{"compound": "amorphous InGaZnO4 (a-InGaZnO4)", "system": "In atom (with a share of the trapped electrons; neighbours O at 2.09, 2.12 and 2.19 Å; nearest metal Zn at 2.65 Å; 1.49 Å from the defect) at an O vacancy (charge 0; the missing O was bonded to 1 In and 3 Zn; nearest metals In at 1.5 Å, Zn at 2.0 Å, Zn at 2.1 Å, Zn at 2.2 Å and Ga at 3.9 Å)", "method": "r2SCAN", "remark": "such values missed their lab check, which had only other elements; a learned potential made the glass", "¹¹⁵In NMR quadrupolar coupling parameter C_Q [MHz]": -229, "EFG asymmetry parameter η": 0.73}